BEEF-vdW on rescaled rev-vdW-DF2 geometries run on As-substituted CoSi2(111) (Si-terminated, one Si → As, site depth 4.5 Å) (remark: the same calculation in rev-vdW-DF2 missed its lab check on pure metals; the thin clean slab is slightly more stable with its upper planes slid) finished: substitutional incorporation energy (As source: gaseous AsH3 minus 3/2 H2, Si sink: crystalline Si) = 0.12 eV, ΔE_seg (this site minus the equivalent site at 6.1 Å depth) = 0.01 eV
hybrid DFT (HSE06) run on N_O + H near the interface of amorphous HfO2 on amorphous InGa3Zn2O8, 6.4 Å deep in a-InGa3Zn2O8, measured from interface 1 (remark: one site in one model; the passivant doesn't stay bonded at the defect; its depth differs with its charge) finished: spin-only total magnetic moment of the supercell, charge state +1 = 1 μB, max. Hirshfeld spin per atom (N, q = +1) = 0.78 μB
r2SCAN+rVV10 run on a free-standing (011) film of 5 cation layers cut from polar orthorhombic (Pmn21) HfO2, indexed on a 3.4 × 5.1 × 3.8 Å cell, at +1.5% biaxial strain, bare (remark: this method missed its lab check) finished: deviation of the cation interplanar spacing d_1,2 from its bulk value (planes indexed from the surface with positive polarization charge) = -3.9 %, deviation of the cation interplanar spacing d_2,3 from its bulk value (planes indexed from the surface with positive polarization charge) = -2.9 %, deviation of the cation interplanar spacing d_3,4 from its bulk value (planes indexed from the surface with positive polarization charge) = -2.9 %, deviation of the cation interplanar spacing d_4,5 from its bulk value (planes indexed from the surface with positive polarization charge) = -3.9 %
PBE0-D3(BJ) run on gas-phase reaction Se(iBu)2 → SeH(iBu) + Me2C=CH2 (remark: not checked against measurements) finished: reaction enthalpy at 298 K = 83.8 kJ mol⁻¹, reaction entropy ΔSr (298 K, 1 bar) = 189 J/(mol K)
r2SCAN ΔSCF on r2SCAN+rVV10 geometries run on bare m-ZrO2(-111) surface, N atom (in C2H6N; bonded to 2 C, and to Zr of the surface) of reacted Zr(NMe2)4 (split into C6H18N3Zr (on O and Zr) and C2H6N (on Zr)), θ = 0.75 nm⁻² (remark: its lab check passed, but had no case like this; other products may be lower) finished: N 1s XPS binding energy referred to the vacuum level of the surface before adsorption and calibrated to a single measured peak = 402.18 eV
LAK ΔSCF on r2SCAN geometries run on amorphous InGaZnO4 of low density (5.53 g/cm³), O atom (neighbours Ga at 1.88 Å (which has 4 O), In at 2.12 Å (5 O), In at 2.18 Å (5 O); 2.89 Å from the defect) at an O vacancy (charge +2; the missing O was bonded to 3 In; nearest metals In at 2.3 Å, In at 2.4 Å, In at 3.0 Å, Ga at 3.5 Å and In at 3.6 Å) (remark: not checked against measurements; a learned potential made the glass; includes a lasting rearrangement of the glass; without the cell's charged background, about 0.2 eV higher per unit of positive charge) finished: O 1s core-level shift (CLS) from the mean O binding energy in the pristine film = -0.16 eV
ωB97M-V/C-PCM//B3LYP-D4 run on the aqueous cleavage of the Si-Si bond of Si(OSiH3)(SiH3)(OH)-SiH3 (a cluster model of silicon with oxygen) by OH⁻, 3 further explicit waters, etchant at 1 mol/L, associative path (remark: this method missed its lab check; the change with temperature is unreliable) finished: log10 of the Eyring rate constant per bond (s⁻¹) at 80 °C and 1 M etchant = 5.6
rev-vdW-DF2 run on reaction CCHC(C)O* + O* → CCC(C)O* + OH* on the Mo(110) surface finished: dTS(C-H), breaking bond = 1.56 Å, H–O distance in the transition state, forming bond = 1.17 Å, ν‡ (magnitude of the imaginary frequency, fixed slab) = 1334 cm-1, Bader charge on the adsorbate in the transition state (net) = -3.18 e, ZPE(TS) − ZPE(reactant state) = -0.15 eV
HISS run on oxygen vacancy near the a-HfO2/a-In2O3 interface, 0.6 Å into the amorphous In2O3 from interface 1, total charge +2, reaction: H in the O vacancy + H on a nearby anion → the vacancy + H2 (remark: one path at one site in one model; the reactants have a lower arrangement; not checked against measurements) finished: energy barrier from the initial state to the transition state = 0.87 eV, reaction energy = 0.55 eV
scalar-relativistic LDA run on isolated neutral Se–Kr atom pair, lowest-energy electronic solution found, head-on encounter, energy as ECM (remark: not checked against measurements) finished: apsis of the collision at 1000 eV = 0.615 Å, apsis of the collision at 3000 eV = 0.4304 Å
DFT-PBEsol run on Ni2Al3 [P-3m1], randomly placed Ni vacancies, c = 3.0/100 per lattice site, or 8% relative to Ni sites only finished: shortest Ni–Ni distance = 2.65 Å, shortest Ni–Al distance = 2.38 Å, shortest Al–Al distance = 2.69 Å
PBEsol on r2SCAN geometries run on Rh (metallic rhodium) [Fm-3m], Co on Rh's site at the intrinsic stacking fault on (111) (remark: not checked against measurements) finished: segregation energy at the site closest to the fault plane (negative = bound) = -0.097 eV
r2SCAN+rVV10 run on Mg-doped monoclinic Hf0.5Zr0.5O2 (P21/c) with Mg on 3.12% of cation sites and charge-compensating vacancies on 1.56% of O sites, in-plane cell vectors of the polar phase's (001) plane scaled by -3% biaxial strain, own orientation of lowest energy, one special quasi-random Zr16Hf15MgO63 cell finished: ECN of O = 3.4, mean O bond length = 2.103 Å
RPBE//rev-vdW-DF2 run on dissociation of adsorbed SiHI into adsorbed SiH and an adsorbed I atom on Si-terminated PtSi(011) (axes b < a < c) finished: ETS − EIS, with the adsorbed reactant as initial state = 0.22 eV
LAK on r2SCAN geometries run on amorphous Ga2O3, O atom (neighbours Ga at 1.89 Å (which has 4 O), Ga at 2.05 Å (5 O); H at 1.005 Å; 1.01 Å from the defect) at interstitial H (charge 0; as a hydroxyl; nearest metals Ga at 2.1 Å, Ga at 2.4 Å, Ga at 2.6 Å, Ga at 2.9 Å and Ga at 3.4 Å) (remark: not checked against measurements; a learned potential made the glass; this form is never the stable one in HSE06) finished: ¹⁷O Fermi contact term = -97.0 MHz, ¹⁷O hyperfine principal value (smallest in magnitude) = -81.0 MHz, principal value of A(¹⁷O) with the second-largest magnitude = -82.0 MHz, oxygen-17 principal hyperfine parameter A of largest magnitude = -128 MHz
r2SCAN+rVV10 run on α-cristobalite SiO2(101) surface with 4.9 single silanol groups per nm², surface O atom (bonded to Si, and to Zn of the adsorbate; 0.3 Å below the adsorbate-free surface's top heavy atom) beside the adsorbed product of the step Zn-O-H* + HfCl4 → Zn-O-HfCl3* + HCl (earlier: ZnMe2 binds at O-H and loses Me as CH4, then H2O replaces the grafted group's Me with OH, releasing CH4), θ = 0.61 nm⁻² (remark: the product may have lower forms) finished: r(O-Si) = 1.59 Å, r(O_surf–Zn_ads) = 1.80 Å